CsGdTe2 in P63/mmc; HSE; computed band gap: 1.72 eV
FeRu5Si4 in P4/mmm; HSE (remark: not the ground state); computed band gap: 0.00 eV